DFT results

Within MS-B86bl, orthorhombic ordered Ta0.25Nb0.75Pd2 (space group Immm, #71) (remark: doubtful: it includes the strain energy of another functional's geometry) is found to have a formation energy referenced to the I4/mmm phases of TaPd2 and NbPd2 of -0.108 meV atom⁻¹.